1. cubic Ga1 Pd2 Zr1 in Fm-3m: DFT-LDA (remark: doubtful: it includes the strain energy of another functional's geometry) formation energy -0.77 eV/atom
2. tetragonal Mn1 O2 in I4/m: r2SCAN meta-GGA (remark: not the ground state) density 4.276 g/cm³, mean distance to the nearest neighbour 1.888 Å, lattice constant a 9.725 Å, lattice constant c 2.856 Å, mean distance from the Mn site to its 6 nearest neighbours 1.893 Å [lab value: density 4.21 g/cm³ (α), a = 9.784 Å (α)]
3. Ba2Au3Al4As in P-4m2: HISS volume 22.6 Å³/atom
4. rhombohedral Co3 Ni1 Si6 W2 in R3m: r2SCAN meta-GGA formation energy -0.18 eV/atom
5. orthorhombic Ba1 Na1 Te3 Y1 in Cmcm: BLYP calculated band gap 1.25 eV
6. hexagonal At2 Sn1 in P63mc: rev-vdW-DF2 hole mass (harmonic mean over directions) 0.411 m_e
7. monoclinic F2 Mn1 S6 in C2/m, spin polarisation off: rev-vdW-DF2 energy relative to the ferromagnetic start 1621 meV per Mn atom
8. Sc5BiTe4 in Immm: BLYP formation energy -1.01 eV/atom
9. Ni6CuCo in P4/mmm: r2SCAN meta-GGA magnetic moment 0.73 μB/atom
10. hexagonal Ir6 Ta1 V1 in P-6m2: PBEsol+DMFT largest lasting moment of a d shell in the paramagnet 0.065 μB, largest instantaneous moment of a d shell 1.838 μB, mass enhancement of the quasiparticles 1.030
11. rhombohedral Al1 In6 Sb7 in R3m: BEEF-vdW volume 36.4 Å³/atom
12. Pd5CdSb in P4/mmm: PET-OMAD-S (machine-learned potential) lowest optical phonon at the zone centre (negative if imaginary) 93.39 cm⁻¹
13. monoclinic Mn3 Pd7 in C2/m, ferromagnetic (010) sheets with alternating magnetization: DFT-LDA magnetic moment 0.00 μB/atom
14. tetragonal Ca1 Fe1 Ni1 Si2 in I-4m2, under biaxial strain of -2% in the (001) plane: r2SCAN meta-GGA lattice constant a 3.807 Å, lattice constant c 10.08 Å, density 4.790 g/cm³, mean distance to the nearest neighbour 2.400 Å, shortest distance from Si to its first shell of neighbours 2.251 Å, longest distance from Si to its first shell of neighbours 2.640 Å
15. triclinic Ga1 Se2 in P1, under uniaxial strain of +1.6% in the [100] direction: GGA-PBEsol hole mass (harmonic mean over directions) 1.831 m_e, energy relative to the unstrained cell 1.206 meV/atom, uniaxial stress, positive in tension 1.134 GPa
16. orthorhombic Ag1 Hf1 Sc1 Se4 in Imma: MACE-MPA-0+D3(BJ) (machine-learned potential) lowest optical phonon at the zone centre (negative if imaginary) 40.96 cm⁻¹
17. trigonal ordered CsLaTe0.5Se1.5 in P3m1, under biaxial strain of +2% in the (11-20) plane: r2SCAN meta-GGA volume 39.1 Å³/atom
18. hexagonal B2 In1 N3 in P63/m: HSE06 hybrid DFT calculated band gap 3.12 eV
19. ordered Sb2S0.5Se0.5Te2, two-dimensional (2D) nanosheet, uniaxial Δa/a_0 = +1%, with a the shortest lattice vector: r2SCAN meta-GGA transverse strain in the plane -0.574 %
20. tetragonal Ag1 Al3 Mg4 in P4/mmm: HSE06 hybrid DFT calculated band gap 0.00 eV
21. 4H-ZnS in P63mc, -0.5% biaxial strain in the (11-20) plane: GGA-PBEsol onset of strong absorption (10 per μm) 3.648 eV, reflectance at 589 nm 22.14 %, refractive index at 589 nm 2.778, extinction coefficient at 589 nm 0.007, refractive index at 193 nm 2.371, extinction coefficient at 193 nm 2.200 [lab value: unstrained ZnS (zincblende, F-43m): refractive index 2.37 (average index)]
22. wolframite InNbO4, (001) plane strained biaxially by +2%, remaining dimensions unchanged: r2SCAN meta-GGA hole mass (harmonic mean over directions) 2.045 m_e, mean in-plane stress, positive in tension 7.439 GPa
23. monoclinic ordered Ba0.5Ca0.5Cu4As2 in C2/m, cell parameters taken from BaCaCu8P4: r2SCAN meta-GGA mean distance to the nearest neighbour 2.492 Å, mean distance from the As site to its 4 nearest neighbours 2.376 Å
24. tetragonal H5 In1 Na2 in P4/mmm: GGA-PBEsol (remark: without LO-TO splitting) highest zone-center phonon 1717 cm-1
25. orthorhombic ordered LaP0.25Sb0.25As0.5 in Cmmm, under biaxial strain of -0.75% in the (001) plane: r2SCAN meta-GGA density of states within about 0.2 eV of the Fermi level 0.056 states/eV per atom, energy relative to the unstrained cell 1.473 meV/atom, mean in-plane stress, positive in tension -1.001 GPa
26. tetragonal Cr2 Si2 Y1 in I4/mmm, under biaxial strain of +2% in the (001) plane: AM05 density of states within about 0.2 eV of the Fermi level 0.461 states/eV per atom, largest spin moment on one atom 1.785 μB, energy relative to the unstrained cell 8.213 meV/atom, mean in-plane stress, positive in tension 4.147 GPa
27. triclinic C8H9NOS in P-1, under an applied pressure of 1.5 GPa: rVV10 (remark: doubtful) electron effective mass 2.85 m_e
28. trigonal ordered Mg0.25Cd0.25Hg0.5Te in P3m1: HSE06 hybrid DFT calculated smallest direct gap 0.599 eV
29. tetragonal Ag6 Ga1 Zn1 in P4/mmm: HSE06 hybrid DFT bulk modulus 88 GPa
30. cubic S2 Sn1 in Fd-3m, [001], [110] shear strain component = +1.2%: r2SCAN meta-GGA energy relative to the unstrained cell 0.409 meV/atom, shear stress 0.465 GPa
31. cubic Co2 Fe1 Pb1 in Fm-3m: BEEF-vdW bulk modulus 128 GPa
32. Mg4Sc5Ni in P4/mmm, +2% uniaxial strain along [001]: r2SCAN+rVV10 calculated band gap 0.00 eV